According to HSE06 hybrid DFT, an interstitial H atom close to the interface of a-Al2O3 with bixbyite-type In2O3(001) (bixbyite In2O3, d = 2.1 Å from interface 1, coordinated by 1 O for q = +1 and by 1 In for q = -1) (remark: one site in one model; one charge is only metastable; not converged with the cell's size; its depth differs with its charge; this method missed its lab check) has a (+1/-1) charge-transition level measured from the valence-band top of bixbyite In2O3 of 3.81 eV, a transition level below conduction band of bixbyite In2O3 (+1/-1) of -1.21 eV, an E(+1/-1) − E_V, with E_V of amorphous Al2O3 of 3.96 eV and a (+1/-1) charge transition level below the CBM of amorphous Al2O3 of 1.48 eV.